When CH2N(ads) → CH2(ads) + N(ads) on Ni-terminated δ-Ni2Si(100) (axes b < a < c) is calculated with RPBE//rev-vdW-DF2 (remark: not checked against measurements), the reaction energy relative to isolated adsorbed species, without coadsorbate interactions is 0.74 eV.
When the reaction [C4H9S]* + MoCl5 → Cl* + [C4H9S]MoCl4 at a full inhibitor layer of butanethiol (bound by BuSH + OH* → C4H9S* + H2O; 3.3 per nm²) on amorphous HfO2 with 6.7 OH per nm² (1.19 nm² cell, gas at 10 Pa) is calculated with transition-state theory on HSE06-D3(BJ)//r2SCAN+rVV10 (remark: not checked against measurements; an unconfirmed saddle; in the adsorbed product the ligand only bridges to the surface; one patch of a glass that a learned potential made; with estimated vibrations), the base-10 logarithm of the reverse rate coefficient in s⁻¹ at 400 °C is 8.7.
We ran HSE06 (partly with r2SCAN force constants) + T-matrix and Boltzmann transport on boron replacing carbon in 3C-CSi (q = -1, defect density 1×10²⁰ cm⁻³, RTA at 300 K, without phonon-carrier scattering) (remark: the same calculation in r2SCAN missed its lab check on dopants that give free carriers; the defect's scattering is probably a little low; the change in the bonds probably reaches beyond the atoms calculated) and found that its ν at 50% cumulative κL is 5.1 THz and its phonon MFP Λ at κ_cum/κL = 50% is 700 nm.
When cyclo[CCHCHCHCHCH] adsorbed on Ir(211) is calculated with RPBE//rev-vdW-DF2 (remark: the same calculation in rev-vdW-DF2 missed its lab check), the ΔEf [CH4(g)/H2(g) reference] is 7.02 eV.
When an unsupported 2.23-nm-thick nanosheet with (110) faces, made of AlNi in No. 221 (number of atomic layers N = 11) is calculated with PBEsol on rescaled r2SCAN geometries, the density of states at the Fermi level is 0.439 states/(eV atom).
When cadmium replacing silicon in α-quartz O2Si in No. 154 (M_tot = 1 μ_B at q = +1, M_tot = 0 μ_B at q = 0) is calculated with r²SCAN (remark: it has rearranged away from the named sites; the same atoms are lower as another defect; from an extrapolated curve; such values missed their lab check), the Franck–Condon shift dFC in charge state +1, from the geometry of charge state 0 is 0.76 eV and the SHR in charge state +1, from the geometry of charge state 0 is 25.
When a tantalum substitutional in diamond-cubic Ge in No. 227 (defect charge -1, spin moment 2 μB, phonon-electron scattering not included) is calculated with r2SCAN + T-matrix and Boltzmann transport (remark: this method missed its lab check on dopants that give free carriers; leaves out scattering by the defect's spin or reorientation), the defect concentration for a 10% reduction in lattice thermal conductivity at 300 K is 6.8e+18 cm^-3 and the defect concentration for a 50% reduction in lattice thermal conductivity at 300 K is 1.5e+20 cm^-3.
When an O atom (bonded to 4 In; 2.63 Å from the defect) at an O vacancy (charge +2; the missing O was bonded to 4 In; nearest metals In at 2.3 Å, In at 2.4 Å, In at 2.4 Å, In at 2.8 Å and In at 3.4 Å) in amorphous In-Ga-Zn oxide (In:Ga:Zn = 10:1:1) is calculated with LAK on r2SCAN geometries (remark: such values missed their lab check; a learned potential made the glass), the ¹⁷O C_Q is 3.60 MHz.
We ran rev-vdW-DF2 on CH3CH(CH3)O adlayer on Al-terminated Al3Ti(110) (surface cell area 1.4 nm²) (remark: not checked against measurements; the surface itself rearranges; at best metastable in rev-vdW-DF2; may be far too high, as forms that rebuild the surface were set aside) and found that its average formation energy per adsorbate at a coverage of 7.1 nm⁻², relative to gas-phase CH4, H2O and H2 is 1.74 eV.
When the reaction CH3OH* → CH3* + OH* on Ru/Si-terminated CsCl-type RuSi(110) is calculated with optB88-vdW//rev-vdW-DF2 (remark: the same calculation in rev-vdW-DF2 missed its lab check), the forward activation barrier from the adsorbed reactant is 1.30 eV and the transition-state energy relative to the gas-phase reactant is 0.69 eV.
When the aqueous oxidation of the Ge-Ge bond of GeH(GeH3)2-GeH3 (a cluster model of germanium) by HO2⁻ (3 further explicit waters, etchant at 1 mol/L, one-step oxidation) is calculated with r2SCAN-D4/SMD//B3LYP-D4 (remark: this method missed its lab check), the Gibbs free energy of association of the separated reactants into the reactant complex at 25 °C is 16.3 kJ/mol, the Gibbs energy of the transition state relative to the separated reactants (2 Ge-O bonds form, Ge-Ge breaks and O-O breaks, 25 °C) is 81.2 kJ/mol and the ΔGPC relative to isolated reactants (T = 25 °C) is -314.8 kJ/mol.
We ran ωB97X-D3(BJ) on gaseous GeBrI⁻ (doublet, anion of: bromoiodogermylene) and found that its Hirshfeld atomic charge of Ge is -0.21 e, its Hirshfeld atomic charge of Br is -0.39 e, its Hirshfeld atomic charge of I is -0.40 e, its Hirshfeld Nα − Nβ for the Ge atom is 0.84, its Hirshfeld Nα − Nβ for the Br atom is 0.08 and its Hirshfeld Nα − Nβ for the I atom is 0.09.
We ran r2SCAN-D4//ωB97X-D3(BJ) on e + MnCl(CO)2 → Cl + Mn(CO)2+ + 2e (dissociative ionization, gas phase) (remark: not checked against measurements) and found that its thermochemical threshold at 0 K is 11.01 eV.
We ran r2SCAN+rVV10 on the reaction Mo(NtBu)2(NMe2)2 → C12H29MoN4* + H* (by C-H scission; Mo(NtBu)2(NMe2)2 = bis(tert-butylimido)bis(dimethylamido)molybdenum) on bare Cu(111) (1.48 nm² cell) (remark: this method missed its lab check on barriers) and found that its activation energy Ea referenced to the adsorbed state is 1.13 eV and its transition-state level, with the zero of energy at the separated reactants is -0.83 eV.
We ran HSE on an O vacancy with 2 N in place of 2 O beside it near the interface of amorphous Al2O3 on bixbyite In2O3(001) (a-Al2O3 side of interface 1, d = 0.1 Å) (remark: one site in one model; a nearby site is lower; a lower state of another sort isn't counted; a lower structure may be missing; includes a wider rearrangement of the stack; not checked against measurements) and found that its passivation reaction energy (negative if exothermic) exchanging atoms with N2 molecules and O2 molecules (Fermi level at mid-gap of bixbyite In2O3) is 8.27 eV.
We ran rev-vdW-DF2 on solid Zr(C8H11)2Cl2 (C8H11 has SMILES Cc1c[c-](C)cc1C) (molecular crystal, space group C2/c, Z = 2 in the primitive cell) and found that its mean r(Zr–Cl) is 2.456 Å, its mean r(Zr–C) is 2.535 Å, its closest approach of carbon and hydrogen atoms in different molecules is 2.60 Å, its closest approach of chlorine and hydrogen atoms in different molecules is 2.69 Å and its shortest intermolecular carbon–carbon contact distance is 3.53 Å.
When [FeCl3(OH)]²⁻ in aqueous solution (tetrahedral, quintet) is calculated with B3LYP-D4/C-PCM with no outer waters, the shortest Fe–Cl bond length is 2.362 Å, the longest Fe–Cl bond distance is 2.409 Å and the length of the Fe–O(H) bond is 1.943 Å.
We ran LAK on r2SCAN geometries on an O atom (bonded to 2 In and 1 Ga; 3.54 Å from the defect) at interstitial H (charge -1; as a hydroxyl; nearest metals Ga at 2.5 Å, Zn at 2.5 Å, Ga at 2.9 Å, Zn at 2.9 Å and Zn at 3.2 Å) in low-density amorphous InGaZnO4 (4.75 g/cm³) (remark: such values missed their lab check; a learned potential made the glass; metals trap two of the electrons, and in HSE06 such forms are almost never as stable as charge +1; includes a lasting rearrangement of the glass) and found that its ¹⁷O C_Q is 4.39 MHz.
We ran HSE on the Cl_O defect in a-Ga-Zn-O (Ga/Zn = 5/1) (at an O site with original Ga–O bonds of 1.90 and 1.92 Å and Zn–O bonds of 2.01 and 2.12 Å, EF at the CBM, referenced to ½Cl2 and ½O2) (remark: a learned potential made the glass; not checked against measurements; one site in one model) and found that its formation energy in charge state +1 is 3.40 eV and its formation energy in charge state -1 is 3.69 eV.
When the gas-phase dissociative electron attachment e⁻ + SiCl2(OSiMe3) → SiCl2 + OSiMe3⁻ is calculated with ωB97M-V//ωB97X-D3(BJ) (remark: not checked against measurements), the thermochemical threshold at 0 K is 0.82 eV.
We ran transition-state theory on rev-vdW-DF2//r2SCAN+rVV10 on the reaction iPrOH → OiPr* + H* (by O-H scission; iPrOH = isopropanol) on bare ruthenium(0001) (supercell area 1.01 nm², p_gas = 10 Pa) (remark: this method missed its lab check on sticking probabilities; with estimated vibrations) and found that its Arrhenius activation energy Ea with the adsorbed state as initial state, T = 250 °C is 0.47 eV, its log10 of the forward rate constant from the adsorbed state (s⁻¹) at 250 °C is 8.2, its base-10 logarithm of the reverse rate coefficient in s⁻¹ at 250 °C is 0.6 and its log10 of the reactive sticking probability at 250 °C is -0.7.
When YPb2 in Cmcm (r2SCAN structure, axes c < a < b) is calculated with GGA-PBEsol, the G/A (ballistic) across (001) is 0.598 ×10¹⁵ S/m², the G/A (ballistic) across (100) is 0.465 ×10¹⁵ S/m², the G/A (ballistic) across (010) is 0.406 ×10¹⁵ S/m², the G/A (ballistic) across (110) is 0.462 ×10¹⁵ S/m², the G/A (ballistic) across (101) is 0.518 ×10¹⁵ S/m² and the G/A (ballistic) across (011) is 0.590 ×10¹⁵ S/m².
We ran rev-vdW-DF2//r2SCAN+rVV10 on the reaction [C5H7O2]* + RuCp2 → C5H5* + [C5H7O2]Ru(C5H5) (RuCp2 = bis(cyclopentadienyl)ruthenium) at a full inhibitor layer of acetylacetone (enol) (bound by Hacac + NH2* → C5H7O2* + NH3; 3.4 per nm²) on amorphous Si3N4 with 4.3 NH2 and 4.3 NH per nm² (1.16 nm² cell) (remark: not checked against measurements; from a constrained structure, not a true saddle; its edge-sharing tetrahedra may be unusually reactive; one patch of a glass that a learned potential made; the slab has a lower form) and found that its transition-state level, with the zero of energy at the separated reactants is 6.37 eV and its activation energy Ea referenced to the adsorbed state is 6.92 eV.
We ran CCSD(T)//ωB97X-D3(BJ) on dissociative electron attachment to gas-phase PtF yielding F⁻ and Pt (remark: not checked against measurements; a ground state's spin is unsure) and found that its thermochemical threshold at 0 K is 0.11 eV.